When the (010) surface of Si2N2O (Cmc21) (11.0 Å film) is calculated with LDA, the E_vac − E_VBM is 7.02 eV. We ran PBE on a (101)-oriented surface of NaInTe₂ (#140) (slab thickness = 10.8 Å) and found that its E_vac − E_VBM is 4.92 eV. When a sheet of In5GaTe6 is calculated with rSCAN, the E_vac − E_VBM is 5.63 eV. We ran LDA on a 2D form of BiSbSeTe₂ (#12) (2 ML) and found that its E_vac − E_VBM is 5.15 eV.